Simulation summary

At the LAK on r²SCAN geometries level, an H atom (neighbours Zn at 1.66 Å (which has 3 O), Zn at 1.81 Å (3 O); nearest O at 2.27 and 2.46 Å) at an O vacancy with one H 2.5 Å away (charge 0; as H on metal; the missing O was bonded to 2 In and 2 Zn; the metals nearest to the vacant site are In at 2.3 Å, Zn at 2.4 Å, Zn at 2.4 Å, In at 2.8 Å and Zn at 2.9 Å) in amorphous InGaZnO$_4$ (remark: not checked against measurements; a learned potential made the glass; it may ionize in a larger cell; this form is never the stable one in HSE06) shows an isotropic hyperfine constant A$_{iso}$ of ¹H of 18.5 MHz, a ¹H A-tensor principal value (smallest by absolute value) of 17.9 MHz, a principal value of A(¹H) with the second-largest magnitude of 18.1 MHz and a principal hyperfine parameter A$_{ii}$ of ¹H (largest in magnitude) of 19.4 MHz.

According to HSE06 on r²SCAN geometries, an H atom (neighbours Zn at 1.67 Å (which has 3 O), Zn at 1.68 Å (3 O); nearest O at 2.59 and 2.68 Å) at an O vacancy with one H 2.1 Å away (charge 0; as H on metal; the missing O was bonded to 1 Ga and 3 Zn; the metals nearest to the vacant site are Ga at 1.7 Å, Zn at 2.1 Å, Zn at 2.4 Å, Zn at 2.4 Å and Zn at 3.3 Å) in amorphous Ga-Zn-O with Ga:Zn = 1:2 (remark: not checked against measurements; a learned potential made the glass; it may ionize in a larger cell; this form is never the stable one in HSE06) has an isotropic hyperfine constant A$_{iso}$ of ¹H of 13.5 MHz, a ¹H A-tensor principal value (smallest by absolute value) of 11.2 MHz, a principal value of A(¹H) with the second-largest magnitude of 11.4 MHz and a principal hyperfine parameter A$_{ii}$ of ¹H (largest in magnitude) of 17.7 MHz.